Computed values

r2SCAN on r2SCAN+rVV10 geometries predicts that a surface O atom (bonded to H and 2 Zn; accepting an H bond from O; 0.3 Å above the adsorbate-free surface's top heavy atom) beside reacted HBr (split into Br (on Zn) and H (on O)) on ZnO(0001) (wurtzite, hydroxylated, 5.6 bridging OH/nm²) (coverage 0.92 × 10¹⁴ cm⁻²) (remark: the slab has an unscreened polarization field; other products may be lower) has a ground-state Bader charge of O of -1.30 e and a Bader charge on core-ionised O, counting the hole's positive charge of -0.81 e.